Calculations on the reaction C6H6N* + H* → aniline at a full inhibitor layer of aniline (bound by aniline + OH* → C6H6N* + H2O; 3.3 per nm²) on hydroxylated hexagonal La2O3(0001) slab with a surface OH concentration of 10.0 nm⁻² (slab cell with a surface area of 1.20 nm²) with transition-state theory on optB88-vdW//r2SCAN+rVV10 (remark: r2SCAN+rVV10 missed its lab check on layers' densities and losses; other bonds change too; the loss may only thin the layer; the slab has a lower form; the surface has many forms, and lower ones may exist) yield a log10 of the net rate per site in s⁻¹ at 150 °C, ignoring competing reactions of 1.7, a log10 of the net rate per site in s⁻¹ at 250 °C, ignoring competing reactions of 4.9, a log10 of the net rate per site in s⁻¹ at 350 °C, ignoring competing reactions of 7.0 and a log10 of the net rate per site in s⁻¹ at 450 °C, ignoring competing reactions of 8.4.
Calculations on the reaction [C6H5N]H* + ZnEt2 → [C6H5N]ZnEt* + C2H6 (ZnEt2 = diethylzinc) at a full inhibitor layer of aniline (bound by aniline → C6H6N* + ½ H2; 4.5 per nm²), less one molecule per cell, on bare (100) face of TiN (1.78 nm² periodic slab, gas held at 10 Pa) with transition-state theory on rev-vdW-DF2//r2SCAN+rVV10 (remark: not checked against measurements; its electronic state is in doubt; with estimated vibrations) yield a log10 of the net rate per site in s⁻¹ at 150 °C, ignoring competing reactions of -11.9, a log10 of the net rate per site in s⁻¹ at 250 °C, ignoring competing reactions of -9.5 and a log10 of the net rate per site in s⁻¹ at 350 °C, ignoring competing reactions of -7.9.
Calculations on the reaction TiBr4 → TiBr3* + Br* at a full inhibitor layer of (dimethylamino)trimethylsilane (bound by SiMe3(NMe2) → SiC5H14N* + ½ H2; 1.9 per nm²), less one molecule per cell, on clean Ru(0001) surface (1.57 nm² periodic slab, gas held at 10 Pa) with transition-state theory on rev-vdW-DF2//r2SCAN+rVV10 (remark: not checked against measurements; an unconfirmed saddle; other bonds change too; the inhibitors move aside, over an unknown barrier; the product can fall back, so it assumes a further step that takes 1 s; with estimated vibrations) yield a log10 of the net rate per site in s⁻¹ at 250 °C, ignoring competing reactions of -3.1, a log10 of the net rate per site in s⁻¹ at 400 °C, ignoring competing reactions of -2.3 and a log10 of the net rate per site in s⁻¹ at 550 °C, ignoring competing reactions of -1.8.
With transition-state theory on rev-vdW-DF2//r2SCAN+rVV10, we obtain for the reaction MoF6 → MoF5* + F* on clean Ir(111) surface (1.02 nm² periodic slab, gas held at 10 Pa) (remark: this method missed its lab check on sticking probabilities; a higher saddle may lie on the way; the adsorbed molecule has a nearly broken bond; the product can fall back, so it assumes a further step that takes 1 s; the product is barely a minimum; the saddle may be that of another motion) a log10 of the net rate per site in s⁻¹ at 150 °C, ignoring competing reactions of -11.6, a log10 of the net rate per site in s⁻¹ at 250 °C, ignoring competing reactions of -11.8, a log10 of the net rate per site in s⁻¹ at 350 °C, ignoring competing reactions of -11.9 and a log10 of the net rate per site in s⁻¹ at 450 °C, ignoring competing reactions of -12.0.
With transition-state theory on rev-vdW-DF2//r2SCAN+rVV10, we obtain for the reaction O-H* + SiH3Cl → O-SiH3* + HCl on amorphous HfO2 with 6.7 OH per nm² (1.19 nm² cell, gas at 10 Pa) (remark: this method missed its lab check on sticking probabilities; a lower path may exist; one patch of a glass that a learned potential made; other bonds change too) a log10 of the net rate per site in s⁻¹ at 150 °C, ignoring competing reactions of -4.7, a log10 of the net rate per site in s⁻¹ at 250 °C, ignoring competing reactions of -3.8, a log10 of the net rate per site in s⁻¹ at 350 °C, ignoring competing reactions of -3.1 and a log10 of the net rate per site in s⁻¹ at 450 °C, ignoring competing reactions of -2.6.
Calculations on the reaction Ru(tmm)(CO)3 → Ru(CO)3* + tmm* (Ru(tmm)(CO)3 = tricarbonyl(trimethylenemethane)ruthenium) at a full inhibitor layer of 1,3-diisopropylimidazol-2-ylidene (bound by IiPr → IiPr*; 1.3 per nm²) on clean Cu(111) surface (1.48 nm² periodic slab, gas held at 10 Pa) with transition-state theory on r2SCAN+rVV10 (remark: not checked against measurements; from a constrained structure, not a true saddle; the top may be a constrained point on the way into the layer; with estimated vibrations) yield a log10 of the net rate per site in s⁻¹ at 150 °C, ignoring competing reactions of -10.8, a log10 of the net rate per site in s⁻¹ at 250 °C, ignoring competing reactions of -9.0 and a log10 of the net rate per site in s⁻¹ at 350 °C, ignoring competing reactions of -8.0.
With transition-state theory on rev-vdW-DF2//r2SCAN+rVV10, we obtain for the reaction [C4H9S]* + AlCl3 → Cl* + [C4H9S]AlCl2* at a full inhibitor layer of butanethiol (bound by BuSH → C4H9S* + ½ H2; 6.1 per nm²), less one molecule per cell, on bare W(110) (1.48 nm² cell, gas at 10 Pa) (remark: not checked against measurements; from a constrained structure, not a true saddle; other bonds change too; the reference layer relaxed to a lower form; the top may be a constrained point on the way into the layer; with estimated vibrations) a log10 of the net rate per site in s⁻¹ at 150 °C, ignoring competing reactions of -3.2, a log10 of the net rate per site in s⁻¹ at 250 °C, ignoring competing reactions of -2.6 and a log10 of the net rate per site in s⁻¹ at 350 °C, ignoring competing reactions of -2.5.
Calculations on the reaction MoO2Br* + H2 → MoHOBr(OH)* on amorphous WO3 with 4.1 OH·nm⁻² representing the native oxide on tungsten, following the surface reaction O-H* + MoO2Br2 → O-MoO2Br* + HBr (1.46 nm² periodic slab, gas held at 10 Pa) with transition-state theory on optB88-vdW//r2SCAN+rVV10 (remark: not checked against measurements; one patch of a glass that a learned potential made; the product can fall back, so it assumes a further step that takes 1 s; with estimated vibrations) yield a log10 of the net rate per site in s⁻¹ at 150 °C, ignoring competing reactions of -16.1, a log10 of the net rate per site in s⁻¹ at 250 °C, ignoring competing reactions of -15.2, a log10 of the net rate per site in s⁻¹ at 350 °C, ignoring competing reactions of -14.7 and a log10 of the net rate per site in s⁻¹ at 450 °C, ignoring competing reactions of -14.3.
Calculations on the reaction C8H10N* + H2 → PhNMe2 + H* at a full inhibitor layer of N,N-dimethylaniline (bound by PhNMe2 → C8H10N* + ½ H2; 2.0 per nm²) on clean Mo(110) surface (1.54 nm² periodic slab, gas held at 10 Pa) with transition-state theory on optB88-vdW//r2SCAN+rVV10 (remark: r2SCAN+rVV10 missed its lab check on layers' densities and losses; the loss may only thin the layer) yield a log10 of the net rate per site in s⁻¹ at 150 °C, ignoring competing reactions of -18.2, a log10 of the net rate per site in s⁻¹ at 250 °C, ignoring competing reactions of -10.9, a log10 of the net rate per site in s⁻¹ at 350 °C, ignoring competing reactions of -7.1 and a log10 of the net rate per site in s⁻¹ at 450 °C, ignoring competing reactions of -4.9.
With transition-state theory on optB88-vdW//r2SCAN+rVV10, we obtain for the reaction Mo(NMe2)3* + H2 → MoH(NMe2)2* + HNMe2 (with further changes of bonds) on hydroxylated monoclinic ZrO2(-111), with 4.5 bridging OH per nm², carrying the product of O-H* + Mo(NMe2)4 → O-Mo(NMe2)3* + HNMe2 (1.33 nm² periodic slab, gas held at 10 Pa) (remark: not checked against measurements; a barrierless path may exist; a bond of the adsorbed molecule is much longer than in the gas; a structure isn't fully relaxed; includes a rearrangement of the surface; other bonds change too; the precursor's own reaction is doubtful) a log10 of the net rate per site in s⁻¹ at 150 °C, ignoring competing reactions of -8.8, a log10 of the net rate per site in s⁻¹ at 250 °C, ignoring competing reactions of -6.7, a log10 of the net rate per site in s⁻¹ at 350 °C, ignoring competing reactions of -5.3 and a log10 of the net rate per site in s⁻¹ at 450 °C, ignoring competing reactions of -4.2.
With transition-state theory on r2SCAN+rVV10, we obtain for the reaction CCTBA → Co2(CO)5(C6H10)* + CO* (CCTBA = dicobalt hexacarbonyl tert-butylacetylene) on clean Co(0001) surface (1.47 nm² periodic slab, gas held at 10 Pa) (remark: this method missed its lab check on sticking probabilities; from a constrained structure, not a true saddle; the product can fall back, so it assumes a further step that takes 1 s; with estimated vibrations) a log10 of the net rate per site in s⁻¹ at 150 °C, ignoring competing reactions of -2.7, a log10 of the net rate per site in s⁻¹ at 250 °C, ignoring competing reactions of -2.0, a log10 of the net rate per site in s⁻¹ at 350 °C, ignoring competing reactions of -1.4 and a log10 of the net rate per site in s⁻¹ at 450 °C, ignoring competing reactions of -1.0.
Calculations on the reaction MoOCl4 → MoCl4* + O* on bare (110) face of NiAl (0.92 nm² periodic slab, gas held at 10 Pa) with transition-state theory on optB88-vdW//r2SCAN+rVV10 (remark: r2SCAN+rVV10 missed its lab check on sticking probabilities; a higher saddle may lie on the way; the product can fall back, so it assumes a further step that takes 1 s) yield a log10 of the net rate per site in s⁻¹ at 150 °C, ignoring competing reactions of 1.9, a log10 of the net rate per site in s⁻¹ at 250 °C, ignoring competing reactions of 1.4, a log10 of the net rate per site in s⁻¹ at 350 °C, ignoring competing reactions of 1.1 and a log10 of the net rate per site in s⁻¹ at 450 °C, ignoring competing reactions of 0.8.
Calculations on the reaction Ru(PhEt)(Et-chd·H)* + H2 → Ru(Et-chd·H)(H2)* + PhEt (with the co-reactant's H-H bond parted) on amorphous TiO2 with 4.1 OH per nm², carrying the product of O-H* + Ru(PhEt)(Et-chd) → O-Ru(PhEt)(Et-chd·H)* (1.46 nm² cell, gas at 10 Pa) with transition-state theory on HSE06-D3(BJ)//r2SCAN+rVV10 (remark: not checked against measurements; a lower path may exist; an approximate top, which may be no true saddle; one patch of a glass that a learned potential made; the precursor's own reaction is doubtful) yield a log10 of the net rate per site in s⁻¹ at 150 °C, ignoring competing reactions of -9.8, a log10 of the net rate per site in s⁻¹ at 250 °C, ignoring competing reactions of -7.2, a log10 of the net rate per site in s⁻¹ at 350 °C, ignoring competing reactions of -5.3 and a log10 of the net rate per site in s⁻¹ at 450 °C, ignoring competing reactions of -4.0.
Calculations on the reaction O-H* + MoO2Cl2 → O-MoO2Cl* + HCl at a full inhibitor layer of butylsilane (bound by SiH3(nBu) + H* → SiC4H11* + H2; 2.7 per nm²), less one molecule per cell, on amorphous Al2O3 with 7.2 OH per nm² (1.11 nm² cell, gas at 10 Pa) with transition-state theory on rev-vdW-DF2//r2SCAN+rVV10 (remark: not checked against measurements; a higher saddle may lie on the way; an unconfirmed saddle; one patch of a glass that a learned potential made; the separated products may be too high; the slab has a lower form; with estimated vibrations) yield a log10 of the net rate per site in s⁻¹ at 250 °C, ignoring competing reactions of 0.9, a log10 of the net rate per site in s⁻¹ at 400 °C, ignoring competing reactions of 0.4 and a log10 of the net rate per site in s⁻¹ at 550 °C, ignoring competing reactions of 0.2.
With transition-state theory on optB88-vdW//r2SCAN+rVV10, we obtain for the reaction Ru(PhEt)(Et-chd) → Ru(PhEt)* + Et-chd (Ru(PhEt)(Et-chd) = (1-ethyl-1,4-cyclohexadiene)(ethylbenzene)ruthenium) on amorphous Si2N2O with surface coverages of 1.7 nm⁻² for NH2, 3.4 nm⁻² for OH and 3.4 nm⁻² for NH (1.18 nm² periodic slab, gas held at 10 Pa) (remark: r2SCAN+rVV10 missed its lab check on sticking probabilities; a lower path may exist; an upper limit; from a constrained structure, not a true saddle; its edge-sharing tetrahedra may be unusually reactive; one patch of a glass that a learned potential made; the slab has a lower form; with estimated vibrations) a log10 of the net rate per site in s⁻¹ at 150 °C, ignoring competing reactions of -18.9, a log10 of the net rate per site in s⁻¹ at 250 °C, ignoring competing reactions of -15.7, a log10 of the net rate per site in s⁻¹ at 350 °C, ignoring competing reactions of -13.5 and a log10 of the net rate per site in s⁻¹ at 450 °C, ignoring competing reactions of -11.9.
With transition-state theory on optB88-vdW//r2SCAN+rVV10, we obtain for the reaction Ru(PhEt)(Et-chd) → Ru(PhEt)* + Et-chd (with further changes of bonds; Ru(PhEt)(Et-chd) = (1-ethyl-1,4-cyclohexadiene)(ethylbenzene)ruthenium) on hydroxylated α-cristobalite SiO2(101) (4.9 single silanols/nm²) (1.63 nm² periodic slab, gas held at 10 Pa) (remark: r2SCAN+rVV10 missed its lab check on sticking probabilities; a lower path may exist; other bonds change too; the saddle covers only part of the step; the saddle may be that of another motion; with estimated vibrations) a log10 of the net rate per site in s⁻¹ at 150 °C, ignoring competing reactions of -9.8, a log10 of the net rate per site in s⁻¹ at 250 °C, ignoring competing reactions of -8.3, a log10 of the net rate per site in s⁻¹ at 350 °C, ignoring competing reactions of -7.3 and a log10 of the net rate per site in s⁻¹ at 450 °C, ignoring competing reactions of -6.6.
With transition-state theory on HSE06-D3(BJ)//r2SCAN+rVV10, we obtain for the reaction [C8H17O3P]H* + Hf(NMe2)4 → [C8H17O3P]Hf(NMe2)3* + HNMe2 (Hf(NMe2)4 = tetrakis(dimethylamido)hafnium) at a full inhibitor layer of octylphosphonic acid (bound by OctPO3H2 + NH2* → PC8H18O3* + NH3; 4.3 per nm²) on amorphous Si3N4 with 4.3 NH2 and 4.3 NH per nm² (1.16 nm² cell, gas at 10 Pa) (remark: not checked against measurements; from a constrained structure, not a true saddle; its edge-sharing tetrahedra may be unusually reactive; one patch of a glass that a learned potential made; the final products' energy is unknown; the slab has a lower form; with estimated vibrations) a log10 of the net rate per site in s⁻¹ at 150 °C, ignoring competing reactions of -52.1, a log10 of the net rate per site in s⁻¹ at 250 °C, ignoring competing reactions of -43.4 and a log10 of the net rate per site in s⁻¹ at 350 °C, ignoring competing reactions of -37.5.
With transition-state theory on ωB97M-V//r2SCAN+rVV10, we obtain for the reaction Ge-H* + B2H6 → Ge-B2H5* + H2 on Si0.5Ge0.5(100)-(2×1), with one H on each dimer atom (1.22 nm² cell, gas at 10 Pa) (remark: r2SCAN+rVV10 missed its lab check on sticking probabilities; one random arrangement of the alloy; other bonds change too) a log10 of the net rate per site in s⁻¹ at 150 °C, ignoring competing reactions of -12.4, a log10 of the net rate per site in s⁻¹ at 250 °C, ignoring competing reactions of -9.6, a log10 of the net rate per site in s⁻¹ at 350 °C, ignoring competing reactions of -7.7 and a log10 of the net rate per site in s⁻¹ at 450 °C, ignoring competing reactions of -6.3.
Calculations on the reaction HfCl4 → HfCl3* + Cl* at a full inhibitor layer of (dimethylamino)trimethylsilane (bound by SiMe3(NMe2) → SiC5H14N* + H*; 2.7 per nm²) on bare CoSi2(111), ending in a Si-Co-Si trilayer (1.10 nm² cell, gas at 10 Pa) with transition-state theory on rev-vdW-DF2//r2SCAN+rVV10 (remark: not checked against measurements; a surface atom is drawn up, over an unknown barrier; from a constrained structure, not a true saddle; the product can fall back, so it assumes a further step that takes 1 s; the top may be a constrained point on the way into the layer; with estimated vibrations) yield a log10 of the net rate per site in s⁻¹ at 150 °C, ignoring competing reactions of -19.2, a log10 of the net rate per site in s⁻¹ at 250 °C, ignoring competing reactions of -17.7 and a log10 of the net rate per site in s⁻¹ at 350 °C, ignoring competing reactions of -17.0.
Calculations on the reaction Hf(NMe2)4 → C8H23HfN4* + H* (by C-H scission, on the surface's metal atoms; Hf(NMe2)4 = tetrakis(dimethylamido)hafnium) at a full inhibitor layer of ethanol (bound by EtOH → C2H5O* + ½ H2; 7.8 per nm²) on distorted bare cubic TaN(100) surface (1.54 nm² periodic slab, gas held at 10 Pa) with transition-state theory on rev-vdW-DF2//r2SCAN+rVV10 (remark: not checked against measurements; from a constrained structure, not a true saddle; its electronic state is in doubt; the final products' energy is unknown; the ideal slab's distortion is peculiar to this cell; with estimated vibrations) yield a log10 of the net rate per site in s⁻¹ at 150 °C, ignoring competing reactions of -63.6, a log10 of the net rate per site in s⁻¹ at 250 °C, ignoring competing reactions of -53.1 and a log10 of the net rate per site in s⁻¹ at 350 °C, ignoring competing reactions of -46.0.
With transition-state theory on optB88-vdW//r2SCAN+rVV10, we obtain for the reaction Hf(NMe2)4 → Hf(NMe2)3* + NMe2* (Hf(NMe2)4 = tetrakis(dimethylamido)hafnium) at a full inhibitor layer of 3-hexyne (bound by hexyne + H* → C6H11*; 2.7 per nm²), less one molecule per cell, on model native oxide of Mo: a-MoO3, 4.1 OH nm⁻² (1.46 nm² periodic slab, gas held at 10 Pa) (remark: not checked against measurements; a surface atom is drawn up, over an unknown barrier; from a constrained structure, not a true saddle; one patch of a glass that a learned potential made; the product can fall back, so it assumes a further step that takes 1 s; with estimated vibrations) a log10 of the net rate per site in s⁻¹ at 150 °C, ignoring competing reactions of 4.1, a log10 of the net rate per site in s⁻¹ at 250 °C, ignoring competing reactions of 1.4 and a log10 of the net rate per site in s⁻¹ at 350 °C, ignoring competing reactions of -1.4.
Calculations on the reaction MoH2(PhEt)* + H2 → MoH3(PhEt·H)* on Si(100)-(2×1), with one H on each dimer atom, carrying the product of Mo(PhEt)2 → Mo(PhEt)* + PhEt (with further changes of bonds) (1.18 nm² periodic slab, gas held at 10 Pa) with transition-state theory on HSE06-D3(BJ)//r2SCAN+rVV10 (remark: not checked against measurements; a lower path may exist; the precursor's own reaction is doubtful; the product can fall back, so it assumes a further step that takes 1 s) yield a log10 of the net rate per site in s⁻¹ at 150 °C, ignoring competing reactions of -15.9, a log10 of the net rate per site in s⁻¹ at 250 °C, ignoring competing reactions of -14.8, a log10 of the net rate per site in s⁻¹ at 350 °C, ignoring competing reactions of -14.2 and a log10 of the net rate per site in s⁻¹ at 450 °C, ignoring competing reactions of -13.7.
Calculations on the reaction MoO2Cl2 → MoO2Cl* + Cl* at a full inhibitor layer of acetic acid (bound by AcOH → C2H3O2* + ½ H2; 7.2 per nm²) on clean Pt(111) surface (1.67 nm² periodic slab, gas held at 10 Pa) with transition-state theory on rev-vdW-DF2//r2SCAN+rVV10 (remark: not checked against measurements; an inhibitor lifts off the surface, over an unknown barrier; from a constrained structure, not a true saddle; includes a rearrangement of the surface; the inhibitors move aside, over an unknown barrier; the product can fall back, so it assumes a further step that takes 1 s; the top may be a constrained point on the way into the layer; with estimated vibrations) yield a log10 of the net rate per site in s⁻¹ at 250 °C, ignoring competing reactions of -9.7, a log10 of the net rate per site in s⁻¹ at 400 °C, ignoring competing reactions of -9.7 and a log10 of the net rate per site in s⁻¹ at 550 °C, ignoring competing reactions of -10.3.